An O atom (bonded to 3 In and 1 Ga; 2.88 Å from the defect) at an O vacancy (charge +2; the missing O was bonded to 1 In, 1 Ga and 1 Zn; nearest metals In at 1.9 Å, Zn at 2.0 Å, Ga at 2.5 Å, Ga at 3.1 Å and Ga at 3.3 Å) in InGaZnO₄ quenched into the amorphous state at 270 K ps⁻¹ was studied in HSE06 on r2SCAN geometries (remark: such values missed their lab check; a learned potential made the glass), where its quadrupole coupling C_Q of ¹⁷O equals 2.51 MHz.